{"formula": "Pd5Al2Si", "sg": "Pbam", "xc": "LDA", "shear modulus [GPa]": 53, "Young's modulus [GPa]": 145}
{"formula": "orthorhombic Ba₂Au₃Zn", "sg": "Pmm2, orthorhombic", "xc": "r²SCAN", "shear modulus [GPa]": 16, "Young's modulus [GPa]": 42}